Simulation summary

Within LDA, Ni_Mn in MnSe (manganese selenide) in R-3m, no. 166 (1 in 14) is found to have a net spin moment of the cell of 3 μB and a largest spin moment on one atom of 4.199 μB. Neutral Va_Al in GaAlAsSb in R3m, no. 160 (under +0.8% of biaxial strain in the (0001) plane (on the ordered crystal's own axes), 28-atom cell) was studied in GGA-PBE (remark: doubtful: the moment doesn't fit the electron count, so bands are partly filled on this k-mesh), where its net spin moment of the cell equals 0.722 μB and its largest spin moment on one atom equals 0.082 μB.